{"formula": "La₂Rh₇", "sg": "No. 166", "case": "r2SCAN-relaxed structure", "xc": "r²SCAN + Boltzmann transport with a constant mean free path", "remark": "this method missed its lab check; the bands' parts of the mean Hall coefficient nearly cancel, so unequal scattering could change even its sign; so anisotropic that a polycrystal's value can lie far from the mean", "Hall carrier concentration nH at 295 K (from the magnitude of the mean RH) [×10²² cm⁻³]": 7.88, "μH/λ at 295 K (mean free path λ in nm) [cm²/(V s)]": 0.586}
{"formula": "rock salt titanium(III) nitride", "sg": "No. 225", "case": "r2SCAN-relaxed structure", "xc": "r²SCAN + Boltzmann transport with a constant mean free path", "remark": "this method missed its lab check", "Hall carrier concentration nH at 295 K (from the magnitude of the mean RH) [×10²² cm⁻³]": 7.15, "μH/λ at 295 K (mean free path λ in nm) [cm²/(V s)]": 1.45}
{"formula": "HfNiGa", "sg": "No. 189", "case": "r2SCAN-relaxed structure", "xc": "LAK + Boltzmann transport with a constant mean free path", "remark": "the same calculation in r2SCAN missed its lab check; may not be converged; so anisotropic that a polycrystal's value can lie far from the mean; numerically unsure, as it hardly conducts in one direction", "Hall carrier concentration nH at 295 K (from the magnitude of the mean RH) [×10²² cm⁻³]": 0.198}
{"formula": "MoSn₂", "sg": "No. 180", "case": "r2SCAN-relaxed structure", "xc": "PBEsol + Boltzmann transport with a constant mean free path", "remark": "the same calculation in r2SCAN missed its lab check; so anisotropic that a polycrystal's value can lie far from the mean", "Hall carrier concentration nH at 295 K (from the magnitude of the mean RH) [×10²² cm⁻³]": 1.48, "μH/λ at 295 K (mean free path λ in nm) [cm²/(V s)]": 1.41}
{"formula": "YCu₄Al₈", "sg": "No. 139", "case": "r2SCAN-relaxed structure", "xc": "LAK + Boltzmann transport with a constant mean free path", "remark": "the same calculation in r2SCAN missed its lab check", "Hall carrier concentration nH at 295 K (from the magnitude of the mean RH) [×10²² cm⁻³]": 23.9, "μH/λ at 295 K (mean free path λ in nm) [cm²/(V s)]": 0.148}
{"formula": "YAuAl", "sg": "No. 62", "case": "geometry optimized at the r²SCAN level, axis convention b < a < c", "xc": "HSE06 + Boltzmann transport with a constant mean free path", "remark": "the same calculation in r2SCAN missed its lab check; so anisotropic that a polycrystal's value can lie far from the mean", "Hall carrier concentration nH at 295 K (from the magnitude of the mean RH) [×10²² cm⁻³]": 3.76, "μH/λ at 295 K (mean free path λ in nm) [cm²/(V s)]": 0.919}
{"formula": "Y2Al3Si2", "sg": "C2/m", "case": "r2SCAN structure, axes b < c < a", "xc": "r²SCAN + Boltzmann transport with a constant mean free path", "remark": "this method missed its lab check", "Hall carrier concentration nH at 295 K (from the magnitude of the mean RH) [×10²² cm⁻³]": 1.28, "μH/λ at 295 K (mean free path λ in nm) [cm²/(V s)]": 2.50}
{"formula": "Y₂Ni₂In", "sg": "No. 127", "case": "r2SCAN-relaxed structure", "xc": "r²SCAN + Boltzmann transport with a constant mean free path", "remark": "this method missed its lab check; the bands' parts of the mean Hall coefficient nearly cancel, so unequal scattering could change even its sign", "Hall carrier concentration nH at 295 K (from the magnitude of the mean RH) [×10²² cm⁻³]": 9.84, "μH/λ at 295 K (mean free path λ in nm) [cm²/(V s)]": 0.413}
{"formula": "HP-LaPtSn", "case": "r2SCAN-relaxed structure", "xc": "r²SCAN with spin–orbit coupling + Boltzmann transport with a constant mean free path", "remark": "the same calculation in r2SCAN missed its lab check; the mean Hall coefficient's sign depends on the scattering that is assumed; so anisotropic that a polycrystal's value can lie far from the mean", "Hall carrier concentration nH at 295 K (from the magnitude of the mean RH) [×10²² cm⁻³]": 0.920, "μH/λ at 295 K (mean free path λ in nm) [cm²/(V s)]": 1.45}
{"formula": "CuCo2S4", "sg": "Fd-3m", "case": "r2SCAN structure", "xc": "LAK + Boltzmann transport with a constant mean free path", "remark": "the same calculation in r2SCAN missed its lab check", "Hall carrier concentration nH at 295 K (from the magnitude of the mean RH) [×10²² cm⁻³]": 1.03, "μH/λ at 295 K (mean free path λ in nm) [cm²/(V s)]": 2.98}
{"formula": "W5Si3", "sg": "I4/mcm", "case": "r2SCAN structure", "xc": "LAK + Boltzmann transport with a constant mean free path", "remark": "the same calculation in r2SCAN missed its lab check", "Hall carrier concentration nH at 295 K (from the magnitude of the mean RH) [×10²² cm⁻³]": 1.90, "μH/λ at 295 K (mean free path λ in nm) [cm²/(V s)]": 2.08}
{"formula": "ZrGa₂", "sg": "No. 65", "case": "at the r2SCAN equilibrium geometry, lattice constants ordered a < c < b", "xc": "HSE06 + Boltzmann transport with a constant mean free path", "remark": "the same calculation in r2SCAN missed its lab check", "Hall carrier concentration nH at 295 K (from the magnitude of the mean RH) [×10²² cm⁻³]": 1.51, "μH/λ at 295 K (mean free path λ in nm) [cm²/(V s)]": 2.25}
{"formula": "La2Zn5Pb", "sg": "Cmcm", "case": "r2SCAN structure, axes a < c < b", "xc": "r²SCAN + Boltzmann transport with a constant mean free path", "remark": "this method missed its lab check; so anisotropic that a polycrystal's value can lie far from the mean", "Hall carrier concentration nH at 295 K (from the magnitude of the mean RH) [×10²² cm⁻³]": 2.70, "μH/λ at 295 K (mean free path λ in nm) [cm²/(V s)]": 0.855}
{"formula": "La₆Ge₃I₅", "sg": "No. 12", "case": "crystal structure from r²SCAN, cell edges b, c, a in order of increasing length", "xc": "HSE06 + Boltzmann transport with a constant mean free path", "remark": "the same calculation in r2SCAN missed its lab check; without dispersion, so weakly bound layers or chains may lie too far apart; so anisotropic that a polycrystal's value can lie far from the mean", "Hall carrier concentration nH at 295 K (from the magnitude of the mean RH) [×10²² cm⁻³]": 0.227, "μH/λ at 295 K (mean free path λ in nm) [cm²/(V s)]": 3.73}
{"formula": "La₂MgNi₂", "sg": "No. 127", "case": "r2SCAN-relaxed structure", "xc": "PBEsol + Boltzmann transport with a constant mean free path", "remark": "the same calculation in r2SCAN missed its lab check", "Hall carrier concentration nH at 295 K (from the magnitude of the mean RH) [×10²² cm⁻³]": 8.26, "μH/λ at 295 K (mean free path λ in nm) [cm²/(V s)]": 0.431}
{"formula": "NiAs-type CuSn", "case": "r2SCAN-relaxed structure", "xc": "r²SCAN with spin–orbit coupling + Boltzmann transport with a constant mean free path", "remark": "the same calculation in r2SCAN missed its lab check", "Hall carrier concentration nH at 295 K (from the magnitude of the mean RH) [×10²² cm⁻³]": 10.3, "μH/λ at 295 K (mean free path λ in nm) [cm²/(V s)]": 0.653}
{"formula": "tetragonal trinickel phosphide", "case": "r2SCAN-relaxed structure", "xc": "HSE06 + Boltzmann transport with a constant mean free path", "remark": "the same calculation in r2SCAN missed its lab check; so anisotropic that a polycrystal's value can lie far from the mean", "Hall carrier concentration nH at 295 K (from the magnitude of the mean RH) [×10²² cm⁻³]": 25.6, "μH/λ at 295 K (mean free path λ in nm) [cm²/(V s)]": 0.149}
{"formula": "simple cubic elemental antimony", "case": "r2SCAN-relaxed structure", "xc": "HSE06 + Boltzmann transport with a constant mean free path", "remark": "the same calculation in r2SCAN missed its lab check; without dispersion, so weakly bound layers or chains may lie too far apart; the lattice has imaginary phonons at 295 K in one or more functionals", "Hall carrier concentration nH at 295 K (from the magnitude of the mean RH) [×10²² cm⁻³]": 38.9, "μH/λ at 295 K (mean free path λ in nm) [cm²/(V s)]": 0.225}
{"formula": "MgCu2-type SrAl₂", "sg": "No. 227", "case": "r2SCAN-relaxed structure", "xc": "LAK + Boltzmann transport with a constant mean free path", "remark": "the same calculation in r2SCAN missed its lab check", "Hall carrier concentration nH at 295 K (from the magnitude of the mean RH) [×10²² cm⁻³]": 1.56, "μH/λ at 295 K (mean free path λ in nm) [cm²/(V s)]": 3.01}
{"formula": "SrCu₂Sn₂", "sg": "No. 12", "case": "crystal structure from r²SCAN, cell edges b, c, a in order of increasing length", "xc": "r²SCAN with spin–orbit coupling + Boltzmann transport with a constant mean free path", "remark": "the same calculation in r2SCAN missed its lab check", "Hall carrier concentration nH at 295 K (from the magnitude of the mean RH) [×10²² cm⁻³]": 2.86, "μH/λ at 295 K (mean free path λ in nm) [cm²/(V s)]": 1.37}
{"formula": "Lu₂Cu₂In", "sg": "No. 127", "case": "r2SCAN-relaxed structure", "xc": "r²SCAN with spin–orbit coupling + Boltzmann transport with a constant mean free path", "remark": "the same calculation in r2SCAN missed its lab check; so anisotropic that a polycrystal's value can lie far from the mean", "Hall carrier concentration nH at 295 K (from the magnitude of the mean RH) [×10²² cm⁻³]": 3.67, "μH/λ at 295 K (mean free path λ in nm) [cm²/(V s)]": 1.34}
{"formula": "KAu₄In₆", "sg": "No. 187", "case": "r2SCAN-relaxed structure", "xc": "PBEsol + Boltzmann transport with a constant mean free path", "remark": "the same calculation in r2SCAN missed its lab check", "Hall carrier concentration nH at 295 K (from the magnitude of the mean RH) [×10²² cm⁻³]": 1.62, "μH/λ at 295 K (mean free path λ in nm) [cm²/(V s)]": 2.17}
{"formula": "Mn5Si3-type pentatitanium trisilicide", "case": "r2SCAN-relaxed structure", "xc": "PBEsol + Boltzmann transport with a constant mean free path", "remark": "the same calculation in r2SCAN missed its lab check", "Hall carrier concentration nH at 295 K (from the magnitude of the mean RH) [×10²² cm⁻³]": 12.1, "μH/λ at 295 K (mean free path λ in nm) [cm²/(V s)]": 0.235}
{"formula": "Ca₅Pt₃", "sg": "No. 140", "case": "r2SCAN-relaxed structure", "xc": "PBEsol + Boltzmann transport with a constant mean free path", "remark": "the same calculation in r2SCAN missed its lab check", "Hall carrier concentration nH at 295 K (from the magnitude of the mean RH) [×10²² cm⁻³]": 5.96, "μH/λ at 295 K (mean free path λ in nm) [cm²/(V s)]": 0.309}
{"formula": "HfPdGe", "sg": "P21/m", "case": "r2SCAN structure, axes b < a < c", "xc": "r²SCAN with spin–orbit coupling + Boltzmann transport with a constant mean free path", "remark": "the same calculation in r2SCAN missed its lab check; so anisotropic that a polycrystal's value can lie far from the mean", "Hall carrier concentration nH at 295 K (from the magnitude of the mean RH) [×10²² cm⁻³]": 0.642, "μH/λ at 295 K (mean free path λ in nm) [cm²/(V s)]": 1.83}
{"formula": "Hf5Sn4", "sg": "P63/mcm", "case": "r2SCAN structure", "xc": "LAK + Boltzmann transport with a constant mean free path", "remark": "the same calculation in r2SCAN missed its lab check; so anisotropic that a polycrystal's value can lie far from the mean", "Hall carrier concentration nH at 295 K (from the magnitude of the mean RH) [×10²² cm⁻³]": 2.42, "μH/λ at 295 K (mean free path λ in nm) [cm²/(V s)]": 1.14}
{"formula": "CaIr₂Ge₂", "sg": "No. 139", "case": "r2SCAN-relaxed structure", "xc": "LAK + Boltzmann transport with a constant mean free path", "remark": "the same calculation in r2SCAN missed its lab check", "Hall carrier concentration nH at 295 K (from the magnitude of the mean RH) [×10²² cm⁻³]": 11.7, "μH/λ at 295 K (mean free path λ in nm) [cm²/(V s)]": 0.280}
{"formula": "Ta3B2", "sg": "P4/mbm", "case": "r2SCAN structure", "xc": "LAK + Boltzmann transport with a constant mean free path", "remark": "the same calculation in r2SCAN missed its lab check", "Hall carrier concentration nH at 295 K (from the magnitude of the mean RH) [×10²² cm⁻³]": 2.11, "μH/λ at 295 K (mean free path λ in nm) [cm²/(V s)]": 1.92}
{"formula": "Hf₂Ag", "sg": "No. 139", "case": "r2SCAN-relaxed structure", "xc": "HSE06 + Boltzmann transport with a constant mean free path", "remark": "the same calculation in r2SCAN missed its lab check", "Hall carrier concentration nH at 295 K (from the magnitude of the mean RH) [×10²² cm⁻³]": 1.29, "μH/λ at 295 K (mean free path λ in nm) [cm²/(V s)]": 2.23}
{"formula": "YCu₂Si₂", "sg": "No. 139", "case": "r2SCAN-relaxed structure", "xc": "LAK + Boltzmann transport with a constant mean free path", "remark": "the same calculation in r2SCAN missed its lab check", "Hall carrier concentration nH at 295 K (from the magnitude of the mean RH) [×10²² cm⁻³]": 1.82, "μH/λ at 295 K (mean free path λ in nm) [cm²/(V s)]": 2.08}
{"formula": "Y₅Pt₃", "sg": "No. 193", "case": "r2SCAN-relaxed structure", "xc": "r²SCAN with spin–orbit coupling + Boltzmann transport with a constant mean free path", "remark": "the same calculation in r2SCAN missed its lab check; the mean Hall coefficient's sign depends on the scattering that is assumed; so anisotropic that a polycrystal's value can lie far from the mean", "Hall carrier concentration nH at 295 K (from the magnitude of the mean RH) [×10²² cm⁻³]": 2.16, "μH/λ at 295 K (mean free path λ in nm) [cm²/(V s)]": 1.15}
{"formula": "Pt₅Ga₃", "sg": "No. 65", "case": "structure optimized with r2SCAN, axes chosen so that b > a > c", "xc": "PBEsol + Boltzmann transport with a constant mean free path", "remark": "the same calculation in r2SCAN missed its lab check; the lattice has imaginary phonons at 295 K in one or more functionals; so anisotropic that a polycrystal's value can lie far from the mean", "Hall carrier concentration nH at 295 K (from the magnitude of the mean RH) [×10²² cm⁻³]": 2.15, "μH/λ at 295 K (mean free path λ in nm) [cm²/(V s)]": 1.99}